First-principles data

tetragonal TiRh4Al5 (P4/mmm), (001) biaxial strain, ε = -0.75% | MS-B86bl | density of states within about 0.2 eV of the Fermi level: 0.326 states/eV per atom | energy relative to the unstrained cell: 1.386 meV/atom | mean in-plane stress, positive in tension: -1.947 GPa
tetragonal V2PdAuNi8 (P-4m2) | WC | density of states within about 0.4 eV of the Fermi level: 1.034 states/eV per atom
W2Ti2S3Te5 (P3m1) | r2SCAN+rVV10 | density: 7.098 g/cm³ | mean distance to the nearest neighbour: 2.591 Å | lattice constant a: 3.466 Å | lattice constant c: 26.93 Å | mean distance from the W site to its 6 nearest neighbours: 2.593 Å
orthorhombic TiPtO4 (Immm) | PBEsol | energy of formation: -1.83 eV per atom
C22H24O4 (P-1) | r2SCAN+D3(BJ) | calculated smallest direct gap: 2.749 eV
monoclinic In2GaAs3 (C2/m), under 2 GPa | HSE06 | density of states within about 0.4 eV of the Fermi level: 0.248 states/eV per atom
Ag2HgSiS3Te (Cm), -1% biaxial strain in the (010) plane | HSE06 | calculated smallest direct gap: 1.434 eV | energy relative to the unstrained cell: 1.475 meV/atom | mean in-plane stress, positive in tension: -0.892 GPa
tetragonal ZnSc2GeN4 (I-42m), cell parameters taken from ZnIn2GeN4 | B1WC | calculated band gap: 3.21 eV
orthorhombic Ag4Cl2IBr (Ama2) | LDA | hole mass (harmonic mean over directions): 0.587 m_e
monoclinic Sn8Bi2AsP3 (Pm) | r²SCAN | volume: 26.2 Å³ per atom
tetragonal NiCoAl2 (P4/mmm) | PBEsol | net moment: 0.10 μB per atom
cubic ZrFeRh4 (F-43m) | PBEsol | volume: 15.2 Å³ per atom
tetragonal TiMo2SiN2 (P4mm) | vdW-DF-cx (remark: doubtful: it includes the strain energy of another functional's geometry) | energy of formation: -0.50 eV per atom
cubic Ti3Ir (Fm-3m) | PBEsol (remark: not the ground state) | density of states within about 0.2 eV of the Fermi level: 1.487 states/eV per atom | mean Fermi velocity: 3.164 10⁵ m/s | spin polarisation near the Fermi level: -4.16 % | shear modulus (Hill average): 66.85 GPa | Young's modulus (Hill average): 178.4 GPa | largest spin moment on one atom: 0.304 μB
Ca2LuCo7P3 (I-4m2) | MACE-MPA-0 (machine-learned potential) (remark: without LO-TO splitting) | top optical phonon: 386 cm⁻¹
α-quartz GeO2 (P3121), under uniaxial strain of +1.5% in the [1-100] direction, other dimensions fixed | ωB97X | calculated band gap: 10.50 eV [expt.: unstrained GeO2 (hexagonal, quartz type, P3121): band gap 6.6 eV]
tetragonal MnFe2Al (P4/mmm) | r²SCAN | density of states within about 0.2 eV of the Fermi level: 0.588 states/eV per atom | mean Fermi velocity: 2.652 10⁵ m/s | spin polarisation near the Fermi level: -67.76 % | largest spin moment on one atom: 3.164 μB
rhombohedral GeBi2Te4 (R-3m), (10-10) biaxial strain, ε = +1% | LDA | mean electron mass: 0.13 electron masses
trigonal Pb5BeS3Se3 (P3m1) | r²SCAN | volume: 31.9 Å³ per atom
monoclinic HfZrPtS3Se3 (Cm) | HSE06+D3(BJ) | onset of strong absorption (10 per μm): 1.882 eV | reflectance at 589 nm: 38.16 % | refractive index at 589 nm: 4.014 | refractive index at 193 nm: 2.112 | extinction coefficient at 193 nm: 1.894
MoCo2IrSi5 (Cm) | r²SCAN | energy of formation: -0.40 eV per atom
monoclinic Sr2Mg2ZnCu3Si4 (Cm) | PET-OMat-S (machine-learned potential) | energy of formation: -0.28 eV per atom
rhombohedral VS2 (R3m), cell parameters taken from TaS2 | TASK | density of states within about 0.2 eV of the Fermi level: 0.226 states/eV per atom | spin polarisation near the Fermi level: 97.04 % | largest spin moment on one atom: 1.365 μB
monoclinic AsFI2 (Cm) | HSE06+D3(BJ) | energy of formation: -1.00 eV per atom